Computed values

| Compound | Symmetry | System | Theory | Result |
|---|---|---|---|---|
| Si2OS3 | #118 | - | a learned potential, harmonic, on a structure that the potential relaxed and DFT didn't | lowest optical phonon at Γ (negative if imaginary) by a learned potential 53 cm⁻¹; highest phonon at Γ without the LO shift by a learned potential 1127 cm⁻¹; lowest phonon among the waves that double the cell (negative if imaginary) by a learned potential 27 cm⁻¹; most imaginary phonon (negative, or 0 if there is none) by a learned potential 0 cm⁻¹; top of the phonon spectrum by a learned potential 1130 cm⁻¹; mean phonon frequency by a learned potential 376 cm⁻¹ |
| MgSc3Y4 | #187 | start: r²SCAN | G0W0@r2SCAN | lifetime of electrons at 2 eV by G0W0 2.7 fs; inelastic mean free path of electrons at 2 eV by G0W0 0.4 nm; lifetime of holes at 2 eV by G0W0 1.5 fs; inelastic mean free path of holes at 2 eV by G0W0 0.6 nm; inelastic mean free path of electrons at 5 eV by G0W0 0.2 nm |